DFT results

compound & space group & case & method & remark & result \\
\hline
single W vacancy at the bcc-W(111) surface & - & bigger slab supercell, 135 atomic sites, without reconstruction & r2SCAN & this method missed its lab check on pure metals' adatoms; this ideal face wouldn't be stable in equilibrium & barrier height for migration 2.10 eV \\
Ta2C & P-3m1 & vacancy-assisted Cu migration, substituting for Ta, as a complex with a vacant Ta site & optB86b-vdW on r2SCAN geometries & not checked against measurements; activation energies built on it missed their lab check & Em in the (001) plane 3.02 eV; upper bound on the 3D migration barrier 3.30 eV; highest transition-state energy among the impurity hops, referenced to the ground-state impurity–vacancy complex 3.00 eV \\
theta-Al2O3 & C2/m & Ge migration by the vacancy mechanism, path: the lowest for long-range travel along one line, on Al's site, paired with a vacancy of Al, charge -2 & HSE06 & not checked against measurements & barrier height for migration 3.13 eV; pressure derivative of the migration barrier, dE_m/dP -2.0 Å^3; rate of change of the diffusion barrier with equibiaxial tensile strain in the (001) plane -23 meV/%; strain coefficient of the migration energy under uniaxial tension along [100] 81 meV/% \\
monoclinic Ga2O3 & - & interstitial Mn diffusion, path: the lowest for long-range travel along one line, charge +2 & r2SCAN & not checked against measurements & barrier height for migration 0.61 eV \\
TiN & Fm-3m & Mn migration by the vacancy mechanism, on N's site, paired with a vacancy of N & r2SCAN & not checked against measurements; activation energies built on it missed their lab check & Em (3D) 2.56 eV; highest transition-state energy among the impurity hops, referenced to the ground-state impurity–vacancy complex 0.35 eV \\
La(ads) on the ThSi2-type LaSi2(101) surface (Si termination) & - & unreconstructed surface & PBEsol & the same calculation in r2SCAN missed its lab check on pure metals' adatoms; its lowest form is Si vacancy plus Si adatom plus La adatom; a lower path may exist; a lower form of the defect may exist; another, rearranged cut of this plane is lower; this ideal face wouldn't be stable in equilibrium & migration barrier parallel to [010] 1.91 eV; diffusion activation energy Q = E_f + Em along [010], stoichiometric crystal at 300 °C 2.11 eV; saddle-point energy for migration along [010] relative to the path's lowest metastable state 1.16 eV; E_saddle (along [010], relative to the unreconstructed defect) 0.92 eV; barrier height for migration crosswise to [010] 2.53 eV; activation energy Q for diffusion transverse to [010], formation plus migration, at exact stoichiometry and 300 °C 2.73 eV \\
Al & Fm-3m & diffusion of the Cu_{Al}-V_{Al} complex, path: the lowest for long-range travel & RPBE & - & barrier height for migration 0.50 eV \\
Ni5Al3 & Cmmm & Ni on Al's site paired with one Al vacancy, with the a axis shorter than b & PBEsol & the same calculation in r2SCAN missed its lab check on diffusion in compounds; a lower form of the defect may exist & migration energy along the c axis 1.54 eV; defect formation energy plus migration barrier along the c axis, stoichiometric crystal at 300 °C 3.53 eV \\